Simulation summary

Formula & Space group & Case & Theory & Remark & Result \\
\hline
ZrSiO4 & I41/amd & Ru on Si's site, in the growth that favours it most, with chemical potentials relative to the elements of -1.39 eV for Ru and -7.11 eV for Si & r2SCAN with HSE06 band edges & not checked against measurements & formation energy (charge +3, Fermi level at VBM) -1.48 eV; formation energy (charge +2, Fermi level at VBM) -1.18 eV; formation energy (charge +1, Fermi level at VBM) 0.46 eV; formation energy (charge 0, Fermi level at VBM) 3.10 eV; formation energy (charge -1, Fermi level at VBM) 6.93 eV; formation energy (charge -2, Fermi level at VBM) 12.02 eV \\
cobalt interstitial in amorphous Nb$_2$O$_5$ & - & most stable site in each amorphous cell, cell-averaged & r2SCAN+rVV10 on r2SCAN geometries & not checked against measurements; a learned potential made the glass & (+2/+3) charge transition level above the VBM 1.27 eV \\